DFT results

Calculations on SrTi3O6 in P4/mmm with vdW-DF-cx yield a magnetic moment of 0.19 μB per atom. With GGA-PBE, we obtain for orthorhombic SmNiGa in Pnma, #62 a formation energy of -0.59 eV per atom.